Calculations on a monoclinic BeSe₂Zn(113̄) slab (Cm, no. 8) (Se-terminated, with ZnBeSe beneath and, on the other side, ZnBeSe-terminated, with Se beneath) with r2SCAN yield a mean E_surf of 0.46 J m⁻² and a mean tensile surface stress averaged over in-plane directions of 0.4 N/m.